Formula; Symmetry; System; Method; Lattice constant a [angstrom]; Lattice parameter c [angstrom]; Crystal density [g/cm^3]; Mean nearest-neighbour distance [angstrom]; Smallest first-neighbour distance of indium [angstrom]; Longest In bond length in the first coordination shell [angstrom]
Pd2AgCu2In; P-6m2; at 4 GPa; r²SCAN; 4.336; 5.454; 10.52; 2.578; 2.504; 2.851